First-principles data

1. diamond cubic silicon, substitutional carbon atom complexed with chromium in an interstitial position, charge 0, spin 2, about Cs symmetry, nucleus: Si with 4 Si at 2.36 Å, 3.3 Å from the atom with the most spin: DD-PBE0 on HSE06 geometries (remark: the isotropic part lacks core polarization) isotropic hyperfine constant a(²⁹Si) -8.33 MHz, ²⁹Si dipolar hyperfine coupling T (A∥ = a_iso + 2T) 0.34 MHz